First-principles data

Q: What does HSE give for the (Si_{As}–Si_{As}) defect complex in gallium monoarsenide (charge -1, spin 1/2, about C2v symmetry, nucleus: As with 4 Ga at 2.45 to 2.49 Å, 4.01 Å from the atom with the most spin, mean of 2 alike) (remark: probably depends on the cell's size; the isotropic part lacks core polarization; in a test radical the isotropic part was over 25% off the all-electron value)?
A: The ⁷⁵As isotropic hfcc is 19.8 MHz and the axial hyperfine interaction parameter b for ⁷⁵As (where A∥ = a + 2b) is 19.7 MHz.